Computed values

1. IrCo3Ni4Ge4 (P3m1): DFT-PBEsol E_form -0.22 eV/atom
2. LaPdZn (Pnma), +2% uniaxial strain along [001]: hybrid DFT (HSE06) V/N 22.0 Å^3/atom
3. AlMoIrRh (Pmmm): hybrid DFT (HSE06) shear sound speed (polycrystalline) 2.090 km/s, Debye temperature derived from elastic moduli 290.7 K
4. Zn2PtO4 (Imma), Imma order with 46% unlike pairs: hybrid DFT (HSE06) calculated bandgap 1.49 eV